Relaxed structures from a DFT study of Bi substituting for Al at the Σ9 (221)[1-10] symmetric tilt grain boundary in fcc Al; one Bi atom per 0.48 nm² of boundary, pulled along its normal at 0 K with the lateral lattice held, 80-site bicrystal 5.6 Å across at its narrowest with boundaries 14 Å apart

They can include metastable forms, forms that only their symmetry keeps from distorting, and reference structures, such as a clean host or a free molecule. Many lattices were held, and may come from another functional. Learned potentials proposed many of the starting structures, and made any amorphous part.

A periodic cell (78 Al and 2 Bi atoms), relaxed in r2SCAN with the lattice held, which leaves a compressive stress of 2.1 GPa along z:
80
Lattice="5.6408 0 0 2.8204 8.4612 0 0 0 27.4244" pbc="T T T"
Al 4.295 4.85 0.67
Al 6.981 4.855 0.675
Bi 2.826 7.31 0.707
Al 5.644 7.36 1.221
Al 1.418 1.486 1.817
Al 4.216 1.484 1.817
Al 2.817 3.712 2.643
Al 5.638 3.699 2.69
Al 4.224 6.055 3.288
Al 7.049 6.055 3.286
Al 5.638 8.448 3.798
Al 8.456 8.456 3.819
Al 1.412 2.31 4.577
Al 4.221 2.312 4.582
Al 2.816 4.673 5.252
Al 5.637 4.686 5.252
Al 4.228 7.05 5.857
Al 7.045 7.053 5.852
Al 2.814 0.931 6.505
Al 5.638 0.93 6.502
Al 1.404 3.297 7.213
Al 4.228 3.295 7.21
Al 2.818 5.635 7.864
Al 5.635 5.638 7.859
Al 4.226 8.002 8.463
Al 7.047 8.016 8.463
Al 2.822 1.915 9.134
Al 5.63 1.917 9.139
Al 4.225 4.24 9.918
Al 7.047 4.232 9.897
Al 2.813 6.633 10.43
Al 5.638 6.633 10.427
Al 1.405 0.528 11.025
Al 4.225 0.515 11.073
Al 2.828 2.743 11.899
Al 5.626 2.74 11.899
Al 4.217 5.33 12.493
Bi 7.035 5.381 13.006
Al 2.881 7.836 13.042
Al 5.567 7.842 13.047
Al 4.23 3.215 14.294
Al 1.412 2.969 14.368
Al 2.858 0.905 15.138
Al 5.605 0.904 15.135
Al 4.228 6.948 15.461
Al 7.048 7.008 15.611
Al 2.814 4.66 16.225
Al 5.644 4.658 16.226
Al 1.411 2.33 17.034
Al 4.229 2.353 17.016
Al 2.829 8.407 17.641
Al 5.631 8.405 17.642
Al 4.229 6.086 18.226
Al 7.05 6.085 18.252
Al 2.819 3.77 18.925
Al 5.64 3.77 18.922
Al 1.41 1.396 19.603
Al 4.229 1.397 19.59
Al 2.82 7.509 20.246
Al 5.64 7.507 20.254
Al 4.23 5.187 20.885
Al 7.05 5.185 20.893
Al 2.821 2.836 21.55
Al 5.64 2.837 21.536
Al 1.41 0.462 22.218
Al 4.231 0.462 22.214
Al 2.82 6.608 22.888
Al 5.641 6.608 22.914
Al 4.239 4.288 23.498
Al 7.041 4.286 23.499
Al 2.821 1.879 24.123
Al 5.64 1.902 24.106
Al 4.227 8.036 24.914
Al 7.057 8.034 24.915
Al 2.822 5.685 25.528
Al 5.642 5.746 25.681
Al 1.446 3.328 26.004
Al 4.193 3.327 26.001
Al 2.819 1.017 26.846
Al 5.639 1.263 26.773

A periodic cell (78 Al and 2 Bi atoms), relaxed in r2SCAN with the lattice held, which leaves a tensile stress of 1.2 GPa along z:
80
Lattice="5.6408 0 0 2.8204 8.4612 0 0 0 28.2472" pbc="T T T"
Bi 2.816 7.24 0.633
Al 4.294 4.765 0.712
Al 6.981 4.766 0.719
Al 5.637 7.338 1.333
Al 1.412 1.437 1.891
Al 4.225 1.436 1.892
Al 2.819 3.676 2.756
Al 5.635 3.679 2.808
Al 4.214 6.041 3.407
Al 7.058 6.04 3.404
Al 5.638 8.433 3.935
Al 2.815 8.436 3.954
Al 1.411 2.295 4.736
Al 4.222 2.295 4.743
Al 2.815 4.66 5.422
Al 5.638 4.679 5.415
Al 4.228 7.042 6.043
Al 7.044 7.044 6.034
Al 2.813 0.925 6.71
Al 5.64 0.921 6.702
Al 1.402 3.295 7.423
Al 4.23 3.292 7.415
Al 2.819 5.634 8.091
Al 5.635 5.635 8.082
Al 4.226 7.999 8.709
Al 7.049 8.018 8.702
Al 2.821 1.921 9.382
Al 5.632 1.921 9.389
Al 4.225 4.244 10.191
Al 7.048 4.24 10.172
Al 2.806 6.638 10.72
Al 5.649 6.637 10.717
Al 1.408 0.537 11.318
Al 4.224 0.54 11.369
Al 2.82 2.779 12.236
Al 5.633 2.778 12.235
Al 4.225 5.341 12.791
Al 2.881 7.915 13.409
Al 5.568 7.918 13.416
Bi 7.045 5.441 13.482
Al 4.233 3.221 14.713
Al 1.414 2.96 14.802
Al 2.862 0.882 15.63
Al 5.609 0.882 15.628
Al 4.234 6.946 15.969
Al 7.055 6.983 16.148
Al 2.825 4.637 16.741
Al 5.642 4.636 16.743
Al 4.232 2.335 17.548
Al 1.415 2.323 17.556
Al 2.832 8.403 18.195
Al 5.634 8.401 18.195
Al 4.233 6.073 18.795
Al 7.053 6.073 18.824
Al 2.821 3.761 19.507
Al 5.645 3.76 19.505
Al 1.413 1.394 20.193
Al 4.231 1.395 20.181
Al 2.822 7.508 20.852
Al 5.642 7.506 20.862
Al 4.233 5.182 21.509
Al 7.052 5.18 21.519
Al 2.823 2.833 22.19
Al 5.641 2.833 22.178
Al 1.409 0.467 22.867
Al 4.233 0.466 22.864
Al 2.821 6.616 23.546
Al 5.641 6.616 23.577
Al 4.24 4.287 24.175
Al 7.042 4.286 24.176
Al 2.822 1.892 24.824
Al 5.639 1.904 24.817
Al 4.232 8.053 25.629
Al 7.05 8.052 25.63
Al 2.82 5.705 26.219
Al 5.64 5.743 26.402
Al 1.446 3.346 26.743
Al 4.192 3.345 26.741
Al 5.639 1.268 27.572
Al 2.819 1.005 27.659

A periodic cell (78 Al and 2 Bi atoms), relaxed in r2SCAN with the lattice held, which leaves a tensile stress of 2.8 GPa along z:
80
Lattice="5.6408 0 0 2.8204 8.4612 0 0 0 29.0699" pbc="T T T"
Al 3.497 3.897 0.482
Al 6.29 3.896 0.484
Bi 7.69 6.642 0.454
Al 4.894 7.909 1.447
Al 0.632 1.677 2.204
Al 3.523 1.675 2.202
Al 2.078 4.019 2.898
Al 4.896 4.074 2.883
Al 3.482 6.405 3.479
Al 6.318 6.404 3.485
Al 2.08 0.274 4.202
Al 4.9 0.256 4.207
Al 3.493 2.624 4.925
Al 6.308 2.624 4.926
Al 2.081 4.975 5.583
Al 4.901 4.996 5.587
Al 3.494 7.319 6.253
Al 6.309 7.32 6.254
Al 2.081 1.21 6.924
Al 4.901 1.203 6.932
Al 3.494 3.579 7.628
Al 6.31 3.58 7.628
Al 2.083 5.905 8.305
Al 4.902 5.912 8.328
Al 3.5 8.248 8.96
Al 6.307 8.247 8.959
Al 2.083 2.158 9.593
Al 4.903 2.159 9.615
Al 3.494 4.488 10.399
Al 6.313 4.489 10.399
Al 7.722 6.844 10.997
Al 4.904 6.78 11.203
Al 0.694 0.752 11.588
Al 3.474 0.752 11.587
Al 2.085 3.038 12.422
Al 4.906 3.046 12.435
Al 4.906 0.449 13.848
Bi 2.085 5.85 13.83
Al 4.905 8.239 13.848
Al 4.905 5.473 13.859
Al 2.085 3.018 15.274
Al 4.905 3.036 15.259
Al 0.693 0.737 16.116
Al 3.477 0.737 16.113
Al 4.905 6.772 16.503
Al 7.726 6.825 16.7
Al 3.495 4.471 17.292
Al 6.314 4.47 17.292
Al 2.084 2.142 18.103
Al 4.904 2.144 18.084
Al 3.502 8.225 18.741
Al 6.305 8.226 18.74
Al 2.083 5.879 19.394
Al 4.903 5.885 19.364
Al 3.494 3.556 20.078
Al 6.311 3.557 20.079
Al 2.082 1.188 20.777
Al 4.902 1.184 20.764
Al 3.492 7.293 21.442
Al 6.311 7.293 21.441
Al 2.079 4.955 22.122
Al 4.901 4.963 22.121
Al 3.488 2.597 22.789
Al 6.311 2.596 22.787
Al 2.078 0.226 23.486
Al 4.898 0.227 23.476
Al 3.489 6.382 24.195
Al 6.307 6.382 24.194
Al 2.077 4.027 24.804
Al 4.897 4.018 24.798
Al 0.669 1.619 25.468
Al 3.484 1.618 25.469
Al 7.717 7.805 26.33
Al 4.895 7.789 26.359
Al 3.502 5.428 26.912
Al 6.288 5.427 26.909
Al 2.075 3.034 27.392
Al 4.896 3.025 27.392
Al 0.676 0.854 28.461
Al 3.475 0.861 28.466

A periodic cell (78 Al and 2 Bi atoms), relaxed in r2SCAN with the lattice held, which leaves a tensile stress of 5.5 GPa along z:
80
Lattice="5.6408 0 0 2.8204 8.4612 0 0 0 29.8926" pbc="T T T"
Bi 7.691 6.549 0.394
Al 3.497 3.757 0.493
Al 6.294 3.753 0.495
Al 4.903 7.868 1.54
Al 0.64 1.633 2.328
Al 3.525 1.634 2.327
Al 2.082 4.007 2.979
Al 4.901 4.055 2.958
Al 3.487 6.385 3.62
Al 6.324 6.385 3.622
Al 4.904 0.237 4.377
Al 2.085 0.254 4.368
Al 3.498 2.615 5.075
Al 6.309 2.615 5.075
Al 4.905 4.982 5.747
Al 2.083 4.959 5.758
Al 3.496 7.309 6.456
Al 6.313 7.309 6.455
Al 2.083 1.202 7.135
Al 4.904 1.2 7.149
Al 3.496 3.567 7.841
Al 6.313 3.568 7.841
Al 2.085 5.899 8.536
Al 4.904 5.904 8.551
Al 3.504 8.243 9.222
Al 6.307 8.242 9.222
Al 2.085 2.148 9.87
Al 4.904 2.149 9.887
Al 3.497 4.481 10.658
Al 6.312 4.481 10.655
Al 7.724 6.834 11.287
Al 4.905 6.777 11.511
Al 0.687 0.762 11.92
Al 3.482 0.761 11.918
Al 2.086 3.077 12.755
Al 4.906 3.101 12.789
Al 4.906 0.553 14.25
Bi 2.088 5.917 14.195
Al 4.906 8.304 14.249
Al 4.908 5.519 14.283
Al 2.085 3.075 15.726
Al 4.905 3.092 15.704
Al 0.688 0.765 16.581
Al 3.481 0.766 16.578
Al 4.905 6.788 16.982
Al 7.726 6.838 17.193
Al 3.494 4.486 17.814
Al 6.313 4.485 17.813
Al 2.083 2.155 18.624
Al 4.902 2.157 18.602
Al 3.501 8.241 19.272
Al 6.304 8.24 19.27
Al 2.082 5.893 19.947
Al 4.903 5.899 19.917
Al 3.494 3.568 20.653
Al 6.31 3.568 20.654
Al 4.902 1.195 21.337
Al 2.081 1.2 21.354
Al 3.491 7.304 22.031
Al 6.312 7.303 22.032
Al 2.079 4.968 22.738
Al 4.901 4.976 22.741
Al 3.488 2.604 23.411
Al 6.31 2.604 23.41
Al 2.079 0.236 24.112
Al 4.898 0.234 24.103
Al 3.49 6.393 24.859
Al 6.309 6.394 24.86
Al 2.078 4.029 25.472
Al 4.899 4.018 25.463
Al 0.67 1.62 26.146
Al 3.485 1.62 26.147
Al 4.895 7.806 27.085
Al 7.717 7.819 27.064
Al 3.5 5.417 27.609
Al 6.292 5.418 27.609
Al 2.076 3.014 28.124
Al 4.897 3.009 28.131
Al 0.677 0.84 29.316
Al 3.477 0.845 29.314

A periodic cell (78 Al and 2 Bi atoms), relaxed in r2SCAN with the lattice held, which leaves a tensile stress of 5.6 GPa along z:
80
Lattice="5.6408 0 0 2.8204 8.4612 0 0 0 30.7154" pbc="T T T"
Bi 7.703 6.52 0.323
Al 3.501 3.677 0.507
Al 6.306 3.676 0.508
Al 4.909 7.761 1.505
Al 0.649 1.521 2.309
Al 3.53 1.52 2.306
Al 2.089 3.884 2.983
Al 4.908 3.93 2.964
Al 3.493 6.258 3.611
Al 6.329 6.256 3.613
Al 2.091 0.12 4.355
Al 4.91 0.107 4.354
Al 3.501 2.473 5.069
Al 6.317 2.474 5.069
Al 4.91 4.83 5.745
Al 2.088 4.807 5.771
Al 3.501 7.168 6.444
Al 6.318 7.169 6.445
Al 2.088 1.043 7.144
Al 4.909 1.056 7.135
Al 3.498 3.386 7.871
Al 6.32 3.386 7.87
Al 4.907 5.745 8.492
Al 2.087 5.754 8.524
Al 3.491 8.091 9.222
Al 6.324 8.092 9.223
Al 2.087 1.93 9.946
Al 4.906 1.917 9.967
Al 3.509 4.343 10.603
Al 6.304 4.343 10.6
Al 4.906 6.697 11.248
Al 7.726 6.658 11.353
Al 0.689 0.497 12.229
Al 3.481 0.495 12.227
Al 4.906 2.907 12.626
Al 2.085 2.958 12.609
Bi 2.077 5.208 14.39
Al 4.905 1.016 14.684
Al 4.905 8.442 14.808
Al 4.897 5.749 15.364
Al 4.907 3.272 16.501
Al 2.085 3.303 16.619
Al 0.679 0.916 17.145
Al 3.49 0.916 17.144
Al 4.906 7.027 17.852
Al 7.726 7.036 18.003
Al 3.5 4.682 18.611
Al 6.311 4.682 18.612
Al 2.084 2.294 19.339
Al 4.903 2.293 19.292
Al 3.501 8.417 20.02
Al 6.306 8.416 20.02
Al 2.084 6.047 20.728
Al 4.905 6.054 20.697
Al 3.498 3.701 21.396
Al 6.31 3.701 21.398
Al 2.083 1.341 22.111
Al 4.904 1.34 22.098
Al 3.496 7.439 22.79
Al 6.313 7.439 22.789
Al 2.082 5.093 23.503
Al 4.904 5.099 23.507
Al 3.49 2.724 24.177
Al 6.314 2.725 24.174
Al 2.083 0.347 24.875
Al 4.901 0.346 24.862
Al 3.494 6.497 25.629
Al 6.314 6.499 25.631
Al 4.903 4.117 26.227
Al 2.082 4.131 26.252
Al 0.671 1.717 26.913
Al 3.493 1.717 26.916
Al 4.9 7.897 27.848
Al 7.722 7.911 27.83
Al 3.506 5.496 28.373
Al 6.297 5.496 28.373
Al 2.082 3.077 28.909
Al 4.902 3.082 28.921
Al 0.683 0.861 30.115
Al 3.483 0.861 30.105

A periodic cell (78 Al and 2 Bi atoms), relaxed in r2SCAN with the lattice held, which leaves a tensile stress of 6.4 GPa along z:
80
Lattice="5.6408 0 0 2.8204 8.4612 0 0 0 31.5381" pbc="T T T"
Bi 7.693 6.485 0.216
Al 3.499 3.63 0.473
Al 6.303 3.633 0.474
Al 4.911 7.771 1.54
Al 0.65 1.539 2.339
Al 3.526 1.54 2.338
Al 2.086 3.927 2.984
Al 4.906 3.969 2.963
Al 3.493 6.292 3.672
Al 6.326 6.29 3.674
Al 2.089 0.167 4.416
Al 4.909 0.156 4.415
Al 3.5 2.538 5.107
Al 6.314 2.538 5.108
Al 4.906 4.881 5.819
Al 2.085 4.855 5.854
Al 3.497 7.229 6.523
Al 6.315 7.23 6.524
Al 2.085 1.139 7.201
Al 4.906 1.142 7.193
Al 3.496 3.45 8.006
Al 6.317 3.45 8.004
Al 2.084 5.819 8.627
Al 4.905 5.812 8.601
Al 3.494 8.201 9.271
Al 6.316 8.202 9.272
Al 2.084 2.003 10.139
Al 4.904 1.988 10.135
Al 3.503 4.457 10.792
Al 6.305 4.458 10.79
Al 4.904 6.872 11.333
Al 7.725 6.861 11.36
Al 0.699 0.541 12.627
Al 3.47 0.544 12.618
Al 4.905 2.938 12.792
Al 2.084 3.078 12.836
Bi 2.09 4.967 15.024
Al 4.904 1.161 15.114
Al 2.085 0.003 15.248
Al 4.915 5.789 15.938
Al 4.904 3.272 17.135
Al 2.082 3.238 17.268
Al 0.669 0.852 17.667
Al 3.497 0.851 17.668
Al 4.903 6.979 18.497
Al 7.723 6.997 18.647
Al 3.494 4.625 19.27
Al 6.31 4.625 19.269
Al 4.902 2.216 19.912
Al 2.082 2.22 19.969
Al 3.499 8.361 20.672
Al 6.304 8.36 20.669
Al 2.082 5.99 21.396
Al 4.903 5.996 21.363
Al 3.498 3.636 22.056
Al 6.309 3.636 22.057
Al 2.082 1.284 22.783
Al 4.903 1.282 22.767
Al 3.494 7.384 23.472
Al 6.312 7.384 23.472
Al 2.081 5.035 24.189
Al 4.903 5.041 24.196
Al 3.491 2.667 24.869
Al 6.314 2.667 24.867
Al 2.084 0.294 25.583
Al 4.902 0.295 25.569
Al 3.494 6.442 26.339
Al 6.313 6.444 26.343
Al 4.903 4.059 26.941
Al 2.082 4.073 26.969
Al 0.67 1.67 27.646
Al 3.494 1.67 27.648
Al 4.899 7.856 28.578
Al 7.721 7.865 28.563
Al 3.505 5.445 29.095
Al 6.296 5.446 29.098
Al 2.081 3.025 29.668
Al 4.901 3.027 29.685
Al 0.685 0.826 30.934
Al 3.478 0.826 30.921

A periodic cell (78 Al and 2 Bi atoms), relaxed in r2SCAN with the lattice held, which leaves a tensile stress of 5.7 GPa along z:
80
Lattice="5.6408 0 0 2.8204 8.4612 0 0 0 32.3608" pbc="T T T"
Al 3.502 3.971 0.377
Al 6.308 3.968 0.38
Al 4.894 8.196 1.865
Al 3.517 2.031 2.525
Al 6.278 2.03 2.523
Al 4.901 4.477 2.928
Al 2.08 4.426 2.959
Al 3.474 6.746 3.827
Al 6.32 6.747 3.825
Al 4.896 0.626 4.548
Al 2.075 0.649 4.591
Al 3.488 3.062 5.208
Al 6.303 3.061 5.208
Al 2.077 5.376 5.946
Al 4.897 5.4 5.906
Al 3.487 7.718 6.695
Al 6.307 7.718 6.693
Al 2.076 1.637 7.305
Al 4.896 1.625 7.267
Al 3.482 3.996 8.03
Al 6.311 3.995 8.031
Al 4.897 6.284 8.795
Al 7.717 6.29 8.808
Al 0.671 0.21 9.434
Al 3.484 0.211 9.433
Al 4.897 2.554 9.943
Al 2.077 2.575 10.099
Al 3.487 4.903 11.038
Al 6.307 4.904 11.036
Al 4.898 7.377 11.563
Al 7.72 7.393 11.604
Al 4.901 2.902 12.592
Al 2.081 3.114 13.012
Al 0.686 0.597 13.524
Al 3.48 0.594 13.528
Bi 2.088 4.561 15.565
Al 4.909 0.677 15.999
Al 4.91 8.111 16.058
Al 4.909 5.384 16.496
Al 2.09 2.843 17.834
Al 4.91 2.895 17.769
Al 0.681 0.483 18.426
Al 3.498 0.483 18.427
Al 4.911 6.57 19.063
Al 7.731 6.59 19.268
Al 3.497 4.234 19.86
Al 6.322 4.234 19.859
Al 4.909 1.849 20.564
Al 2.089 1.855 20.608
Al 3.506 7.972 21.284
Al 6.313 7.971 21.282
Al 4.911 5.614 21.95
Al 2.09 5.606 21.991
Al 3.506 3.256 22.663
Al 6.316 3.256 22.665
Al 2.09 0.907 23.383
Al 4.911 0.899 23.379
Al 3.507 7 24.066
Al 6.317 7 24.065
Al 2.09 4.632 24.756
Al 4.911 4.642 24.759
Al 3.497 2.29 25.484
Al 6.326 2.29 25.483
Al 7.732 8.404 26.141
Al 4.912 8.405 26.16
Al 3.495 6.02 26.838
Al 6.33 6.02 26.84
Al 2.091 3.681 27.606
Al 4.913 3.661 27.559
Al 0.68 1.321 28.35
Al 3.5 1.32 28.351
Al 4.91 7.402 28.84
Al 7.731 7.442 28.918
Al 3.521 5.092 29.687
Al 6.3 5.092 29.687
Al 4.906 2.752 30.449
Al 2.087 2.715 30.457
Bi 7.734 6.749 31.925
Al 0.668 1.108 32.264
Al 3.495 1.108 32.269

A periodic cell (78 Al and 2 Bi atoms), relaxed in r2SCAN with the lattice held, which leaves a tensile stress of 5.5 GPa along z:
80
Lattice="5.6408 0 0 2.8204 8.4612 0 0 0 33.1836" pbc="T T T"
Al 0.669 1.843 0.19
Al 3.501 1.844 0.19
Al 3.521 4.473 1.071
Al 6.288 4.473 1.073
Al 2.084 0.241 2.164
Al 3.533 2.409 2.969
Al 6.278 2.409 2.969
Al 2.086 4.828 3.489
Al 4.906 4.864 3.505
Al 3.492 7.197 4.179
Al 6.32 7.198 4.178
Al 2.085 1.038 5
Al 4.906 1.009 4.981
Al 3.495 3.419 5.663
Al 6.315 3.419 5.664
Al 2.087 5.743 6.335
Al 4.907 5.773 6.305
Al 3.497 8.066 7.086
Al 6.317 8.065 7.083
Al 2.087 1.969 7.724
Al 4.906 1.966 7.684
Al 3.491 4.333 8.446
Al 6.32 4.332 8.446
Al 4.905 6.616 9.182
Al 7.726 6.619 9.19
Al 0.68 0.517 9.832
Al 3.492 0.518 9.832
Al 4.907 2.854 10.342
Al 2.088 2.862 10.497
Al 3.493 5.167 11.42
Al 6.314 5.165 11.421
Al 4.902 7.625 11.937
Al 7.724 7.645 11.967
Al 4.895 3.123 12.997
Al 2.077 3.298 13.394
Al 0.68 0.791 13.895
Al 3.477 0.788 13.895
Bi 2.078 4.506 16.068
Al 4.901 8.179 16.304
Al 4.9 0.671 16.365
Al 4.896 5.446 16.887
Al 2.079 2.576 18.189
Al 4.9 2.773 18.17
Al 0.66 0.196 18.779
Al 3.5 0.195 18.78
Al 4.902 6.278 19.532
Al 7.722 6.291 19.652
Al 3.48 3.929 20.285
Al 6.322 3.93 20.285
Al 4.9 1.531 20.936
Al 2.079 1.537 20.958
Al 3.496 7.661 21.673
Al 6.304 7.661 21.672
Al 2.08 5.298 22.409
Al 4.9 5.297 22.36
Al 3.494 2.928 23.042
Al 6.307 2.928 23.045
Al 2.08 0.576 23.757
Al 4.901 0.579 23.759
Al 3.494 6.674 24.463
Al 6.308 6.674 24.464
Al 4.901 4.299 25.135
Al 2.08 4.289 25.152
Al 0.677 1.941 25.867
Al 3.484 1.941 25.868
Al 7.721 8.069 26.536
Al 4.902 8.066 26.568
Al 3.489 5.646 27.218
Al 6.317 5.647 27.22
Al 4.903 3.287 27.918
Al 2.081 3.312 28.015
Al 0.674 0.952 28.773
Al 3.489 0.951 28.773
Al 4.9 7.022 29.225
Al 7.722 7.064 29.244
Al 3.515 4.691 30.081
Al 6.289 4.692 30.08
Al 2.082 2.317 30.864
Al 4.902 2.33 30.881
Bi 2.084 6.133 32.261

A periodic cell (78 Al and 2 Bi atoms), relaxed in r2SCAN with the lattice held, which leaves a tensile stress of 6.5 GPa along z:
80
Lattice="5.6408 0 0 2.8204 8.4612 0 0 0 34.0063" pbc="T T T"
Al 0.672 1.909 0.262
Al 3.498 1.905 0.264
Al 3.511 4.521 1.194
Al 6.294 4.524 1.194
Al 2.081 0.32 2.316
Al 3.528 2.481 3.117
Al 6.276 2.481 3.115
Al 2.083 4.906 3.627
Al 4.904 4.941 3.646
Al 3.49 7.276 4.356
Al 6.315 7.275 4.36
Al 2.08 1.121 5.178
Al 4.902 1.094 5.162
Al 3.49 3.503 5.835
Al 6.311 3.503 5.835
Al 2.082 5.826 6.525
Al 4.901 5.856 6.491
Al 3.493 8.151 7.294
Al 6.312 8.15 7.291
Al 2.082 2.059 7.931
Al 4.901 2.055 7.889
Al 6.314 4.42 8.65
Al 3.488 4.421 8.652
Al 4.901 6.698 9.415
Al 7.721 6.703 9.419
Al 0.677 0.605 10.066
Al 3.487 0.606 10.065
Al 4.903 2.95 10.571
Al 2.083 2.957 10.731
Al 3.488 5.247 11.676
Al 6.313 5.243 11.679
Al 4.9 7.722 12.196
Al 7.721 7.746 12.232
Al 4.892 3.139 13.237
Al 2.074 3.342 13.739
Al 0.678 0.829 14.259
Al 3.479 0.826 14.26
Bi 2.085 4.457 16.512
Al 4.908 8.205 16.722
Al 4.907 0.69 16.794
Al 4.905 5.467 17.364
Al 2.087 2.557 18.682
Al 4.908 2.735 18.695
Al 0.668 0.151 19.243
Al 3.508 0.152 19.244
Al 4.909 6.234 20.052
Al 2.088 6.265 20.196
Al 3.485 3.884 20.824
Al 6.332 3.885 20.824
Al 2.087 1.478 21.477
Al 4.907 1.469 21.456
Al 3.505 7.61 22.23
Al 6.309 7.611 22.228
Al 4.907 5.243 22.93
Al 2.087 5.244 22.975
Al 3.503 2.865 23.594
Al 6.314 2.865 23.596
Al 2.088 0.52 24.331
Al 4.909 0.52 24.34
Al 3.5 6.619 25.06
Al 6.317 6.618 25.061
Al 2.086 4.221 25.733
Al 4.907 4.23 25.717
Al 0.683 1.874 26.468
Al 3.491 1.875 26.469
Al 4.909 8.002 27.194
Al 7.728 8.01 27.175
Al 3.492 5.563 27.822
Al 6.323 5.563 27.824
Al 4.907 3.197 28.55
Al 2.086 3.221 28.662
Al 0.677 0.882 29.479
Al 3.494 0.879 29.477
Al 4.904 6.933 29.839
Al 7.726 6.964 29.892
Al 3.521 4.6 30.719
Al 6.29 4.601 30.716
Al 2.085 2.28 31.63
Al 4.906 2.263 31.623
Bi 2.084 5.936 32.946

A periodic cell (78 Al and 2 Bi atoms), relaxed in PBEsol with the lattice held, which leaves a compressive stress of 1.5 GPa along z:
80
Lattice="5.6798 0 0 2.8399 8.5197 0 0 0 27.614" pbc="T T T"
Al 4.324 4.835 0.696
Al 7.042 4.844 0.699
Bi 2.855 7.338 0.663
Al 5.692 7.382 1.168
Al 1.426 1.497 1.81
Al 4.248 1.494 1.809
Al 2.84 3.72 2.68
Al 5.681 3.71 2.728
Al 4.255 6.102 3.287
Al 7.105 6.102 3.285
Al 2.839 8.513 3.811
Al 5.68 8.504 3.791
Al 1.426 2.318 4.617
Al 4.252 2.319 4.621
Al 2.838 4.714 5.286
Al 5.679 4.729 5.285
Al 4.26 7.103 5.885
Al 7.096 7.107 5.878
Al 2.836 0.936 6.547
Al 5.68 0.934 6.543
Al 1.416 3.333 7.26
Al 4.26 3.331 7.256
Al 2.84 5.68 7.924
Al 5.676 5.683 7.917
Al 4.256 8.057 8.518
Al 7.097 8.072 8.517
Al 2.844 1.948 9.182
Al 5.67 1.949 9.186
Al 4.256 4.281 10.011
Al 7.097 4.273 9.992
Al 2.83 6.683 10.518
Al 5.681 6.683 10.516
Al 4.256 0.546 11.123
Al 1.415 0.556 11.076
Al 2.848 2.773 11.993
Al 5.671 2.769 11.992
Al 4.243 5.403 12.635
Bi 7.08 5.445 13.144
Al 2.893 7.939 13.103
Al 5.612 7.948 13.106
Al 1.427 2.961 14.446
Al 4.264 3.223 14.385
Al 2.885 0.893 15.248
Al 5.645 0.893 15.243
Al 4.261 6.959 15.5
Al 7.102 7.044 15.729
Al 2.835 4.679 16.311
Al 5.69 4.678 16.312
Al 1.425 2.34 17.148
Al 4.262 2.364 17.134
Al 5.668 8.45 17.766
Al 2.856 8.453 17.763
Al 4.261 6.117 18.33
Al 7.101 6.117 18.372
Al 5.68 3.793 19.047
Al 2.84 3.793 19.052
Al 1.421 1.403 19.739
Al 4.258 1.4 19.723
Al 2.84 7.557 20.383
Al 5.678 7.554 20.397
Al 4.259 5.227 21.02
Al 7.097 5.224 21.034
Al 2.839 2.861 21.694
Al 5.677 2.858 21.678
Al 1.417 0.468 22.37
Al 4.257 0.468 22.365
Al 2.836 6.664 23.045
Al 5.677 6.664 23.087
Al 4.27 4.332 23.651
Al 7.081 4.328 23.654
Al 2.835 1.898 24.282
Al 5.673 1.921 24.269
Al 4.247 8.103 25.105
Al 7.102 8.102 25.106
Al 2.835 5.737 25.69
Al 5.676 5.822 25.916
Al 1.452 3.368 26.175
Al 4.212 3.368 26.17
Al 2.833 1.039 27.032
Al 5.671 1.299 26.97

A periodic cell (78 Al and 2 Bi atoms), relaxed in PBEsol with the lattice held, which leaves a tensile stress of 1.3 GPa along z:
80
Lattice="5.6798 0 0 2.8399 8.5197 0 0 0 28.4424" pbc="T T T"
Bi 2.826 7.262 0.58
Al 4.318 4.737 0.759
Al 7.049 4.726 0.76
Al 5.669 7.347 1.254
Al 1.419 1.439 1.873
Al 4.253 1.437 1.872
Al 2.842 3.669 2.812
Al 5.678 3.676 2.857
Al 4.246 6.085 3.392
Al 7.11 6.084 3.391
Al 2.836 8.493 3.932
Al 5.678 8.486 3.92
Al 1.423 2.296 4.786
Al 4.254 2.295 4.793
Al 5.678 4.728 5.447
Al 2.837 4.708 5.455
Al 4.259 7.099 6.068
Al 7.094 7.101 6.059
Al 2.834 0.93 6.761
Al 5.682 0.925 6.751
Al 1.413 3.342 7.466
Al 4.261 3.337 7.458
Al 2.841 5.686 8.161
Al 5.676 5.688 8.15
Al 4.256 8.06 8.771
Al 7.098 8.079 8.763
Al 2.841 1.972 9.425
Al 5.672 1.972 9.432
Al 4.256 4.301 10.299
Al 7.098 4.294 10.285
Al 2.824 6.704 10.828
Al 5.689 6.703 10.826
Al 1.417 0.591 11.361
Al 4.254 0.598 11.407
Al 2.839 2.83 12.347
Al 5.674 2.829 12.345
Al 4.261 5.441 12.963
Al 2.888 8.059 13.459
Al 5.62 8.055 13.461
Bi 7.102 5.527 13.637
Al 4.261 3.229 14.809
Al 1.421 2.946 14.868
Al 2.878 0.86 15.744
Al 5.645 0.862 15.746
Al 4.262 6.921 15.903
Al 7.103 7.019 16.288
Al 2.837 4.653 16.827
Al 5.68 4.653 16.826
Al 1.42 2.334 17.671
Al 4.256 2.345 17.668
Al 5.659 8.447 18.327
Al 2.854 8.451 18.327
Al 4.256 6.107 18.888
Al 7.096 6.108 18.951
Al 2.834 3.788 19.639
Al 5.676 3.786 19.633
Al 1.416 1.409 20.337
Al 4.25 1.402 20.32
Al 2.833 7.563 20.996
Al 5.67 7.559 21.016
Al 4.252 5.231 21.645
Al 7.09 5.228 21.665
Al 2.832 2.869 22.341
Al 5.667 2.862 22.324
Al 1.407 0.485 23.028
Al 4.248 0.483 23.021
Al 2.828 6.683 23.71
Al 5.667 6.684 23.773
Al 4.264 4.343 24.334
Al 7.069 4.34 24.333
Al 2.827 1.926 24.993
Al 5.662 1.936 24.99
Al 4.243 8.138 25.835
Al 7.086 8.137 25.834
Al 2.821 5.771 26.373
Al 5.662 5.87 26.76
Al 1.437 3.408 26.912
Al 4.204 3.411 26.919
Al 5.663 1.325 27.794
Al 2.824 1.043 27.852
